Calculated properties

Crystal & System & Functional & Remark & Result \\
\hline
amorphous InGaZnO4 (cooled at 270 K/ps) & In atom (bonded to 5 O at 2.04 to 2.34 Å), defect-free, quenched sample 5 & DFT (r2SCAN) & such values missed their lab check, which had only other elements; a learned potential made the glass; the sign means little, as η is near 1 & QCC C_Q for In-115 -291 MHz; asymmetry parameter of the nuclear quadrupole interaction 0.90 \\
In2O3 in the amorphous phase & In atom (neighbours O at 2.06, 2.11, 2.15, 2.21, 2.21 and 2.57 Å; nearest metal In at 3.20 Å; 2.77 Å from the defect) at interstitial H (charge +1; as a hydroxyl; nearest metals In at 2.6 Å, In at 2.6 Å, In at 2.8 Å, In at 2.8 Å and In at 3.5 Å) & DFT (r2SCAN) & such values missed their lab check, which had only other elements; a learned potential made the glass; the sign means little, as η is near 1 & QCC C_Q for In-115 192 MHz; asymmetry parameter of the nuclear quadrupole interaction 0.96 \\
amorphous InGaZnO_x (In/Ga/Zn molar ratio 2/1/1) & In atom (bonded to 7 O; to 6 O without the defect; 2.64 Å from the defect) at interstitial H (charge -1; as a hydroxyl; nearest metals Ga at 2.4 Å, In at 2.5 Å, In at 2.6 Å, Zn at 2.7 Å and In at 3.0 Å) & HSE06 on r²SCAN geometries & such values missed their lab check, which had only other elements; a learned potential made the glass; it may ionize in a larger cell; metals trap two of the electrons, and in HSE06 such forms are almost never as stable as charge +1 & QCC C_Q for In-115 153 MHz \\